Q: What does r2SCANh give for rhombohedral Ag3AuIn4O8 (R-3m, #166)?
A: The calculated band gap is 1.63 eV.

Task: estimate the HSE06 result for orthorhombic Ta5W(100) (Cmmm, #65) (slab thickness = 13.8 Å).
Answer: calculated band gap 0.00 eV

Task: estimate the HSE06 result for monoclinic Zr2Ti2C3(001) (C2/m, #12) (slab thickness = 15.8 Å).
Answer: calculated band gap 0.00 eV

Task: estimate the LDA result for a (101) film of Nb5Al3 (about 11 Å thick, with Hf for the outermost Nb).
Answer: calculated band gap 0.00 eV

Task: estimate the r2SCAN result for orthorhombic Hf2MoPtSi2 (Pmn2_1, #31).
Answer: calculated band gap 0.00 eV

Q: What does HSE06 give for monoclinic VSnPt2Se8 (C2/m, #12)?
A: The calculated band gap is 0.00 eV.

Q: What does SOGGA give for orthorhombic CdGaNO(100) (Pca2_1, #29) (slab thickness = 11.6 Å)?
A: The calculated band gap is 0.75 eV.

Q: What does LDA (VWN) give for a (001) film of Tm (about 8 Å thick)?
A: The calculated band gap is 0.00 eV.

Q: What does HSE06 give for monoclinic PtPd6Au2(100) (C2/m, #12) (slab thickness = 8.3 Å)?
A: The calculated band gap is 0.00 eV.

Q: What does optB88-vdW give for a (010)-oriented slab of AgF2 (film thickness ~11 Å)?
A: The calculated band gap is 0.00 eV.

Q: What does optB88-vdW give for orthorhombic NbPtSi (Pnma, #62)?
A: The calculated band gap is 0.00 eV.

Task: estimate the GFN1-xTB (tight binding) result for cubic Ge7C (P-43m, #215).
Answer: calculated band gap 0.00 eV

Q: What does HSE06 give for a (110)-oriented slab of Sn (≈8 Å thick, Sn → Ge substitution at the outermost Sn sites)?
A: The calculated band gap is 0.00 eV.

Q: What does WC give for the (0001) surface of Pd2Sn3 (P63/mmc) (13.0 Å film)?
A: The calculated band gap is 0.00 eV.

Q: What does BLYP+D3(BJ) give for trigonal SrSnF6 (P312, #149)?
A: The calculated band gap is 5.55 eV.

Q: What does HSE06 give for orthorhombic Rh3Co7 (Amm2, #38)?
A: The calculated band gap is 0.00 eV.

Task: estimate the r2SCAN result for the (001) surface of Ag2TeO3 (P21/c) (3.6 Å film).
Answer: calculated band gap 2.08 eV

Q: What does HSEsol give for the (10-11) surface of Pd2CuSn4 (R-3m) (11.0 Å film)?
A: The calculated band gap is 0.00 eV.

Q: What does HSEsol give for a (001) film of Ba3Ag2Sn2 (about 8 Å thick (on the ordered crystal's own axes), with Pb for the outermost Sn)?
A: The calculated band gap is 0.00 eV.

Q: What does HSE06 give for a (010)-oriented slab of Ag2PdF4 (≈9-Å-thick layer with the outermost F substituted by Br, indices in the ordered crystal's lattice basis)?
A: The calculated band gap is 2.72 eV.

Q: What does HSE06 give for hexagonal CaYPt4Sn2(11-20) (P-6m2, #187) (slab thickness = 11.3 Å)?
A: The calculated band gap is 0.00 eV.

Task: estimate the LDA result for trigonal CsLiZrF6 (P312, #149).
Answer: calculated band gap 6.92 eV

Task: estimate the LDA result for the (001) surface of CsTl2NbTe4 (I-42m) (9.0 Å film).
Answer: calculated band gap 1.76 eV

Task: estimate the LDA result for rhombohedral Pt3NiS8 (R-3m, #166).
Answer: calculated band gap 0.23 eV

Task: estimate the HSE06+D3 result for a sheet of Ti2SnPtSe8 (C2/m) (2 layers).
Answer: calculated band gap 0.68 eV

Q: What does PBEsol give for cubic KNa2P(110) (Fm-3m, #225) (slab thickness = 7.6 Å) (remark: doubtful: the gap is so narrow that the bands may be crossed or inverted)?
A: The calculated band gap is 0.13 eV.

Task: estimate the HSE06 result for BaMoSbO6 (P312) (remark: doubtful: the cell's symmetry or starting geometry may have kept it from a lower structure).
Answer: calculated band gap 0.00 eV

Task: estimate the HSE06 result for orthorhombic Ni3Al(001) (Pmmn, #59) (slab thickness = 4.3 Å).
Answer: calculated band gap 0.00 eV
In the lab, bulk Ni3Al (Cu3Au type, Pm-3m) shows a band gap of 0 eV (a metal, no gap).

Task: estimate the r2SCAN+rVV10 result for monoclinic Pb4Sn4Te5Se3 (Cm, #8).
Answer: calculated band gap 0.61 eV

Task: estimate the HSE06 result for orthorhombic TiNbMoCo(010) (Imm2, #44) (slab thickness = 6.4 Å).
Answer: calculated band gap 0.00 eV

Q: What does HISS give for a two-dimensional structure of monoclinic CaOCl (C2/m, #12) (1-layer)?
A: The calculated band gap is 6.28 eV.

Task: estimate the HSE12s result for monoclinic Ca3Pd2Sn3(010) (C2/m, #12) (slab thickness = 4.6 Å).
Answer: calculated band gap 0.00 eV